First-principles data

| compound | symmetry | functional | D(E_F) [per eV per atom] |
|---|---|---|---|
| Al2Pd3 | I4/mmm, No. 139 | DFT-r2SCAN | 0.30 |
| CuHfPtZr | Amm2, No. 38 | DFT-r2SCAN | 0.70 |
| Ni2Si3Ti3 | Cmcm, No. 63 | DFT-r2SCAN | 0.54 |
| PPt2Te2 | P6_3/mmc, No. 194 | r2SCAN+rVV10 | 0.51 |
| Ir2Si3Y3 | Cmcm, No. 63 | DFT-r2SCAN | 0.46 |
| MnRh4Zn3 | Pmmm, No. 47 | DFT-r2SCAN | 0.55 |
| NpSn2S4 | Cmmm | r2SCAN+rVV10 | 0.078 |
| Ga4La5Sc4 | I4/m, No. 87 | DFT-r2SCAN | 0.80 |
| CrSb2 | Pnnm, No. 58 | DFT-r2SCAN | 0.24 |
| Hg2K6O | Fm-3m, No. 225 | DFT-r2SCAN | 0.59 |
| Au4Mn | I4/m, No. 87 | DFT-r2SCAN | 0.29 |
| Sc4Pt5Ag | P4/mmm | DFT-r2SCAN | 0.35 |
| Cu2Fe | I4/mmm, No. 139 | DFT-r2SCAN | 0.49 |
| FePdPtZn | I-4m2 | DFT-r2SCAN | 0.33 |
| Sc2Ir3Ga | P-3m1 | DFT-r2SCAN | 0.040 |
| Al3RuSc3Sn2 | P-62m, No. 189 | DFT-r2SCAN | 0.28 |
| Ba2MnScTe5 | Cmc21 | r2SCAN+rVV10 | 0.27 |
| Sr3Pd2Bi3 | Cmcm | r2SCAN+rVV10 | 0.32 |
| CuGaSr | P2_13, No. 198 | DFT-r2SCAN | 0.24 |
| Ru4InSn6 | I-42m | DFT-r2SCAN | 0.56 |
| AsCdPSn | R3m, No. 160 | r2SCAN+rVV10 | 0.041 |
| Ta5W | P4/mmm, No. 123 | DFT-r2SCAN | 1.02 |
| B20 RhSi | P213 | DFT-r2SCAN | 0.12 |
| Mg4Ta3NbN8 | R-3m | DFT-r2SCAN | 0.28 |